Computed values

1. C25H31O2Rh [No. 1]: r2SCAN+rVV10 mean Bader atomic volume of rhodium 16.1 Å3, mean Bader atomic volume of hydrogen 6.8 Å3, mean Bader atomic volume of carbon 9.1 Å3, mean Bader atomic volume of oxygen 14.9 Å3